Simulation summary

La3AlSi2 (lanthanum aluminum silicide) [Pnma] / DFT (r2SCAN) / mean Bader charge (La): 1.20 e / mean Bader charge (Al): 0.68 e / mean Bader charge (Si): -2.14 e
GaF3 (gallium fluoride) [Cmcm] / DFT (r2SCAN) / elastic constant (C44): 29.5 GPa / elastic constant (C55): 28.7 GPa / elastic constant (C66): 58.9 GPa
Ru-Pt compound Ru5Pt [Amm2] / DFT (r2SCAN) / energy of formation: 0.0 eV per atom
Pd-Ag-Bi compound Pd8AgBi2 [Immm] / DFT (r2SCAN) / volume: 17 Å³ per atom
C9H16ClCuNO8 [P-1] / r2SCAN+rVV10 / quadrupole coupling size (Cu): 70.9 MHz / highest NQR line (Cu): 35.5 MHz / field gradient Vzz (Cl): 3.41 ×10²¹ V/m² / field gradient's asymmetry (Cl): 0.94 / quadrupole coupling size (Cl): 6.73 MHz / highest NQR line (Cl): 3.83 MHz
GdHoO2Se [P3m1] / DFT (r2SCAN) / net moment without the 4f moments of Ho: 0.00 μB per formula unit
Co7O12As2 [Imma] / r2SCAN+U / net moment: 0.0 μB per atom
Na4Cd3(CO3)4(OH)2 [P2_1/c] / r2SCAN+rVV10 / distance to the next valence band: 0.00 eV
Sc-Fe-Al compound ScFeAl4 [Pmma] / DFT (r2SCAN) / net moment: 0.0 μB per atom
VAgSb (vanadium silver antimonide) [P4/nmm] / DFT (r2SCAN) / resistivity times mean free path along worst axis: 230 ×10⁻¹⁶ Ω m²
Tl2PbCeS4 [P2/m] / r2SCAN+rVV10 / electrons per atom (filled shells, Ce 5d): 2.1 / electrons per atom (filled shells, Ce 4f): 1.0 / band centre from the valence band top (filled shells, Ce 4f): -1.46 eV / electrons per atom (filled shells, S 3p): 4.5 / band centre from the valence band top (filled shells, S 3p): -2.40 eV
Ca-Ir-Ga compound Ca2IrGa2 [C2/c] / DFT (r2SCAN) / unscreened plasma energy of free electrons: 3.18 eV / least unscreened plasma energy over polarisations: 2.74 eV / lowest plasmon: 13.53 eV / plasmonic quality −ε1/ε2 at 633 nm: 0.43 / sunlight absorbed by an opaque piece: 43 % / daylight through a 10 nm film: 41 %
PbFCl-type BaIF / r2SCAN+rVV10 / mean Bader charge (Ba): 1.61 e / mean Bader charge (I): -0.75 e / mean Bader charge (F): -0.87 e
MnNpBr5 (manganese neptunium bromide) [C2/c], 237Np Mössbauer resonance / DFT (r2SCAN) / isomer shift against NpAl2 (Np): 30 mm/s
LiCe3P4O16 [P1] / r2SCAN+U / mean Bader charge (Li): 0.93 e / mean Bader charge (Ce): 2.50 e / mean Bader charge (P): 3.87 e / mean Bader charge (O): -1.50 e
K3Hg4F12 (potassium mercury fluoride) [Im-3] / DFT (r2SCAN) / energy of formation: -2.0 eV per atom